First-principles data

1. CuGe12Si16As3 (space group #1): HSE calculated E_g 0.50 eV
2. Ag2GeTe2Se (space group #36): HSE06+D3 calculated E_g 0.74 eV
3. K2PdO2 (space group #71): HSE calculated E_g 3.31 eV
4. Sr3(PO4)2 (space group #15): HSE calculated E_g 6.76 eV